rhombohedral bismuth scandate [R3m, rhombohedral], under an applied pressure of 5 GPa by PBE (remark: doubtful: it includes the strain energy of another functional's geometry) => ΔH relative to R3c 57.16 meV per atom